{"formula": "In2AlN2As", "sg": "Cm, no. 8", "xc": "SevenNet-0+D3(BJ) (machine-learned potential)", "volume [Å³ per atom]": 17.6}
{"formula": "wurtzite ZnS", "sg": "P6_3mc, no. 186", "case": "(10-10) face, film thickness 9.8 Å", "xc": "HSE06@PBE", "ionization energy [eV]": 6.80, "experiment": "ZnS (phase not stated): ionisation energy 7.5 eV (photothreshold)"}
{"formula": "ZrTaCN", "sg": "P3m1, no. 156", "case": "(11-20) face, film thickness 9.4 Å", "xc": "rev-vdW-DF2", "work function [eV]": 3.97}
{"formula": "GeSi13", "sg": "R3m, no. 160", "case": "V_Si⁰ (site 10 of 13), calculated in a cell of 42 atoms", "xc": "PBE", "mean outward shift of the defect site's first shell of neighbours [Å]": -0.255, "largest shift of a host atom [Å]": 0.558}